formula & space group & system & theory & remark & result \\
\hline
LaZr₂Zn & P4/mmm & - & LDA & - & density of states within about 0.2 eV of the Fermi level 0.766 states/eV per atom; mean Fermi velocity 3.203 10⁵ m/s \\
KMgBO3 & C2/c & - & r2SCAN & - & formation energy -2.58 eV per atom \\
Si2CGe & Pmn21 & +2.4% uniaxial strain along [010] & PET-OMat-S (machine-learned potential) & - & volume 15.1 Å³ per atom \\
Nb₃ReS₈ & R3m & - & rVV10 & - & volume 19.3 Å³ per atom \\
CaAlAsO & P6₃mc & - & PBEsol & - & bulk modulus 72 GPa \\
ordered Cs₁.₅Rb₀.₅S & P4̄m2 & - & PBEsol & - & hole mass (harmonic mean over directions) 1.921 m_e; shear modulus (Hill average) 6.55 GPa; Young's modulus (Hill average) 17.30 GPa; elastic constant C11 24.42 GPa; elastic constant C12 13.96 GPa \\
SiGe₂ & C222₁ & - & r2SCAN & - & mean distance from Si to its 4 nearest neighbours 2.435 Å \\
NaBiSe₂ & R3̄m & - & HSE06 & - & theoretical smallest direct gap 1.923 eV \\
MgScInAl & Pmmm & - & PET-OMat-S (machine-learned potential) & - & formation energy -0.33 eV per atom \\
Ti₂PtN & R3̄m & cell parameters taken from Ti₂RhN & PBEsol & without LO-TO splitting & highest zone-center phonon 645 cm⁻¹ \\
NaSrInF₆ & P312 & cell parameters taken from NaSrGaF₆ & optB88-vdW & - & lowest optical phonon at the zone centre (negative if imaginary) -46.40 cm⁻¹ \\
Al6Si5 & R-3c & -2.4% biaxial strain in the (0001) plane, other dimensions held & r2SCAN & - & energy relative to the unstrained cell 13.94 meV/atom; mean in-plane stress, positive in tension -5.057 GPa \\